First-principles data

- substitutional indium (In_Hf) near the interface in an amorphous HfO$_2$-on-In$_3$GaZn$_2$O$_8$ stack, both layers amorphous, 0.0 Å from interface 1 in a-In$_3$GaZn$_2$O$_8$, coordinated by 6 O: r2SCAN (remark: one site in one model; a metastable level in HSE06; the glass itself may hold the carrier; the same calculation in HSE06 missed its lab check) (0/-1) charge transition level above the a-In$_3$GaZn$_2$O$_8$ VBM 0.00 eV